DFT results

formula	symmetry	system	theory	remark	magnetic moment [μ_B/atom]
Ba3Pd2PtMn3Ga3	Cm	-	r²SCAN	-	1.0
monoclinic SnVS4	C2/m, No. 12	ultrathin sheet, 2 monolayers	LDA	-	0.1
tetragonal PtCo2	I4/mmm, No. 139	(110) slab, 9.3-Å-thick slab	LDA	-	1.3
tetragonal FeMn2V3	P4/mmm, No. 123	(101) slab, 10.8-Å-thick slab	r²SCAN	doubtful	0.3
cubic PtCo7	Fm-3m, No. 225	-	WC	-	1.5
trigonal SnV2O6	P-31m, No. 162	-	LDA	-	0.2
DyFe4Si2	P42/mnm	(100) surface, 7.0 Å film	PBEsol	-	1.3
tetragonal Ni5Cr	P4/mmm, No. 123	-	LDA	doubtful	0.3
NiPd3Fe2	-	film with its surfaces parallel to the (100) planes, ~12 Å slab cut parallel to the {112} planes of the tetragonal parent structure	HSE06	-	1.4
monoclinic NbCrCa2O6	P21/c, No. 14	-	r²SCAN	not the ground state	0.3
rhombohedral ZnPt2Rh	R-3m, No. 166	(11-20) slab, 9.6-Å-thick slab	vdW-DF-cx	-	0.1
ZnNi4	-	film with its surfaces parallel to the (110) planes, slab thickness ca. 12 Å, Miller indices {210} in the underlying cubic lattice, Cu substitution at the outermost Ni positions	BEEF-vdW	-	0.2
Ni2Fe2CoPd2	Pm	-	TM	-	1.3
cubic FeRbCs2F6	Fm-3m, No. 225	(110) slab, 13.0-Å-thick slab	PBEsol	-	0.5
orthorhombic NiRh4	Immm, No. 71	(001) slab, 6.6-Å-thick slab	r2SCAN+SOC	doubtful	0.9
hexagonal vanadium(IV) selenide (VSe2)	P-6m2, No. 187	ultrathin sheet, 4 monolayers	LDA	-	0.2
tetragonal Au8V	I4/mmm, No. 139	(001) slab, 8.0-Å-thick slab	HSE12s	not the ground state	0.3
orthorhombic Co3FeGe	Cmcm, No. 63	(010) slab, 14.1-Å-thick slab	HSE03	-	1.6
CrFe3Co4	Fmm2	-	EV93	doubtful	1.1
ScCo	Pm-3m	(110) surface, 10.9 Å film	LDA	-	0.0
orthorhombic GaMnMg2N4	Pmn21, No. 31	(110) slab, 8.5-Å-thick slab	SCAN	-	0.2
rhombohedral CuFeO3	R-3, No. 148	-	LDA+U	not the ground state	0.6
orthorhombic PdCrAs	Pnma, No. 62	(001) slab, 11.3-Å-thick slab	PBEsol	-	1.0
Fe2Co3Ga	C2/m	-	HSE06	-	2.0